Crystal  Case  Theory  Remark  Result
bare Ru(0001)  (ethylcyclopentadienyl)(pyrrolyl)ruthenium adsorbed on a full inhibitor layer of acetylacetone (enol) (bound by Hacac → C5H7O2* + ½ H2; 2.5 per nm²), less one molecule per cell,, 1.57 nm² cell  transition-state theory on rev-vdW-DF2//r2SCAN+rVV10  not checked against measurements; with estimated vibrations  Arrhenius activation energy of molecular desorption (250 °C) 1.17 eV; log10 of the rate constant of molecular desorption in s⁻¹ (150 °C) 4.2; log10 of the rate constant of molecular desorption in s⁻¹ (250 °C) 6.9; log10 of the rate constant of molecular desorption in s⁻¹ (350 °C) 8.7
amorphous HfO2 with 6.7×10¹⁴ OH/cm²  H2 adsorbed on a full inhibitor layer of (dimethylamino)trimethylsilane (bound by SiMe3(NMe2) + H* → SiC3H9* + C2H7N; 2.5 per nm²), lateral cell area: 1.19 nm²  transition-state theory on ωB97M-V//r2SCAN+rVV10  r2SCAN+rVV10 missed its lab check on layers' densities and losses; one patch of a glass that a learned potential made  Arrhenius activation energy of molecular desorption (250 °C) 0.05 eV; log10 of the rate constant of molecular desorption in s⁻¹ (150 °C) 12.7; log10 of the rate constant of molecular desorption in s⁻¹ (250 °C) 12.8; log10 of the rate constant of molecular desorption in s⁻¹ (350 °C) 12.9; log10 of the rate constant of molecular desorption in s⁻¹ (450 °C) 12.9
amorphous Al2O3 with 7.2 OH per nm²  MoCl5 adsorbed on a full inhibitor layer of butylphosphonic acid (bound by BuPO3H2 + OH* → PC4H10O3* + H2O; 5.4 per nm²), less one molecule per cell,, 1.11 nm² cell  transition-state theory on HSE06-D3(BJ)//r2SCAN+rVV10  not checked against measurements; one patch of a glass that a learned potential made; the reference layer relaxed to a lower form; the slab has a lower form; with estimated vibrations  Arrhenius activation energy of molecular desorption (400 °C) 1.48 eV; log10 of the rate constant of molecular desorption in s⁻¹ (250 °C) 5.2; log10 of the rate constant of molecular desorption in s⁻¹ (400 °C) 8.4; log10 of the rate constant of molecular desorption in s⁻¹ (550 °C) 10.4
amorphous SiO2 with 4.1×10¹⁴ OH/cm²  tetrakis(dimethylamido)hafnium adsorbed on a full inhibitor layer of butyl(dimethylamino)dimethylsilane (bound by SiMe2(nBu)(NMe2) + H* → SiC6H15* + C2H7N; 2.1 per nm²), less one molecule per cell,, lateral cell area: 1.45 nm²  transition-state theory on HSE06-D3(BJ)//r2SCAN+rVV10  not checked against measurements; one patch of a glass that a learned potential made; the slab has a lower form; with estimated vibrations  Arrhenius activation energy of molecular desorption (250 °C) 1.09 eV; log10 of the rate constant of molecular desorption in s⁻¹ (150 °C) 6.1; log10 of the rate constant of molecular desorption in s⁻¹ (250 °C) 8.6; log10 of the rate constant of molecular desorption in s⁻¹ (350 °C) 10.3